| crystal | symmetry | case | theory | remark | energy of formation [eV per atom] |
|---|---|---|---|---|---|
| Au2ZnO4 | I41/amd | - | PBE | doubtful: it includes the strain energy of another functional's geometry | -0.43 |
| AuLi<sub>2</sub>AsO<sub>4</sub> | P-42m | - | PBE | doubtful: it includes the strain energy of another functional's geometry | -1.22 |
| SnGe<sub>2</sub>O<sub>6</sub> | C222 | - | MACE-MPA-0+D3(BJ) (machine-learned potential) | - | -1.65 |
| CdZn<sub>3</sub>Te<sub>4</sub> | Pm | - | PBEsol | - | -0.38 |
| PdTaVS6 | - | sheet | r2SCAN | doubtful: it includes the strain energy of another functional's geometry | -0.77 |
| Ba<sub>2</sub>ZnBi<sub>2</sub> | Ibam | - | PET-MAD-S 1.6+D3(BJ) (machine-learned potential) | - | -0.95 |
| InAl<sub>5</sub>As<sub>6</sub> | Pmm2 | - | optB88-vdW | doubtful: it includes the strain energy of another functional's geometry | -0.50 |
| NbLi | Pm-3m | - | SCAN | - | 0.63 |
| Ge<sub>7</sub>C<sub>3</sub> | Imm2 | - | PBE+SOC | doubtful: it includes the strain energy of another functional's geometry | 0.51 |
| TiW3C2N2 | P3m1 | - | PBE | doubtful: it includes the strain energy of another functional's geometry | -0.49 |
| MoSnSe<sub>4</sub> | P-6m2 | - | r2SCAN+rVV10 | doubtful: it includes the strain energy of another functional's geometry | -0.34 |
| Nb<sub>2</sub>Si<sub>3</sub>C<sub>3</sub>Sn<sub>2</sub> | R3m | - | LDA | - | 0.37 |
| AlB5Sb6 | Pm | - | vdW-DF-C09 | - | 0.40 |
| ZnHgS<sub>2</sub> | R3m | - | r2SCAN | - | -0.55 |
| Ni2Ga3 | P-3m1 | - | MACE-MPA-0 (machine-learned potential) | - | -0.41 |
| ZrMoN<sub>2</sub> | P-3m1 | - | optB86b-vdW | doubtful: it includes the strain energy of another functional's geometry | -1.06 |
| Pb2OS | P-4m2 | - | rev-vdW-DF2 | - | -0.61 |
| ZrMoS<sub>4</sub> | P-6m2 | - | PBE+D3(BJ) | - | -1.17 |
| VZrS2Se2 | P3m1 | - | PBE | doubtful: it includes the strain energy of another functional's geometry | -1.07 |
| HfZrNb<sub>2</sub>N<sub>4</sub> | Pmmm | - | MACE-MPA-0 (machine-learned potential) | - | -1.37 |
| ordered Cd0.5Mg0.5Cl2 | C2/m | - | r2SCAN+D3(BJ) | - | -1.81 |
| GeSi<sub>5</sub>N<sub>8</sub> | I-4 | - | PBE | - | -0.82 |
| HfZr2VO8 | P3m1 | - | rev-vdW-DF2 | - | -3.10 |
| Li<sub>2</sub>CrSe<sub>2</sub> | P-4m2 | - | r2SCAN | - | -1.03 |